monoclinic HfO2 [P21/c], interstitial Hf, charge +1, spin 1/2, about C1 symmetry, nucleus: Hf with 7 O at 2.11 to 2.47 Å and 2 Hf at 2.56 to 2.72 Å, part of the defect and with the most spin by PBEsol on HSE06 geometries -> net spin on the atom (in its Voronoi cell) 0.318 electrons
4H-SiC [P63mc], W_Si center, 4H polytype, charge +1, spin 1/2, on the quasi-cubic site of Si, about Cs symmetry, nucleus: Si with 4 C at 1.88 to 1.89 Å, 3.18 Å from the atom with the most spin by HSE06 -> net spin on the atom (in its Voronoi cell) 0.023 electrons, net s spin on the atom (in its PAW sphere) 0.007 electrons, net p spin on the atom (in its PAW sphere) 0.012 electrons, net d spin on the atom (in its PAW sphere) 0.001 electrons
Si, Te_Si-Va_Si pair, charge +1, spin 1/2, about Cs symmetry, nucleus: Si with 4 Si at 2.36 Å, 3.81 Å from the atom with the most spin by PBEsol on HSE06 geometries -> net spin on the atom (in its Voronoi cell) 0.034 electrons
β-Si3N4 [P63/m], C_N-Ge_Si pair, charge 0, spin 1/2, on the N site with 3 Si at a mean 1.73 Å, about Cs symmetry, nucleus: Si with 3 N at 1.73 Å and 1 C at 1.80 Å, 1.8 Å from the atom with the most spin, mean of 2 alike by HSE06 -> net spin on the atom (in its Voronoi cell) 0.018 electrons, net s spin on the atom (in its PAW sphere) -0.004 electrons, net p spin on the atom (in its PAW sphere) -0.005 electrons, net d spin on the atom (in its PAW sphere) 0.011 electrons